Computed values

TiMo2S8 (space group P-3m1) by GFN1-xTB (tight binding) → incompressibility 33 GPa